First-principles data

- gas-phase electron-impact dissociative ionization e + RuF3(OH) → RuF2(OH)⁺ + F + 2e: r2SCAN-D4//ωB97X-D3(BJ) (remark: not checked against measurements; a ground state's spin is unsure) thermochemical threshold at 0 K 13.37 eV